{"compound": "the gas-phase dissociative ionization e⁻ + W(NMe2) → W + NMe2⁺ + 2 e⁻", "method": "ωB97M-V//ωB97X-D3(BJ)", "remark": "not checked against measurements; includes a large, rough spin-orbit shift; a ground state's spin is unsure; the ion is taken intact, though it has a lower isomer", "minimum energy thermochemically required for the reaction at 0 K [eV]": 12.42}